Formula, Space group, Case, Functional, Result
Ta-Pt compound Ta3Pt2, "I4/mmm, No. 139", -, DFT (r2SCAN), bulk modulus 235 GPa
RhOsSbTeS2, P21, -, r2SCAN+rVV10, net moment 0.00 μB/atom
Hf-Ti-Ni compound HfTi4Ni15, "P63/mmc, No. 194", -, DFT (r2SCAN), shear modulus 100 GPa; Young's modulus 259 GPa
strontium copper fluoride SrCuF4, "Pnma, No. 62", -, r2SCAN+rVV10, density 4.62 g/cm³; energy above competing phases 50 meV/atom; cohesive energy 4.64 eV/atom
SnGeSiO6, "P42nm, No. 102", (101) facet, DFT (r2SCAN), surface energy 0.78 J/m2
CuAlGe2N4, "Pc, No. 7", -, DFT (r2SCAN), bulk modulus 197 GPa
magnesium scandium rhodium telluride MgSc3Rh4Te4, "P-43m, No. 215", -, r2SCAN+rVV10, shear modulus 49 GPa; Young's modulus 130 GPa
Mn-Rh-Ga compound MnRh4Ga3, "Fd-3m, No. 227", -, DFT (r2SCAN), shear modulus 95 GPa; Young's modulus 246 GPa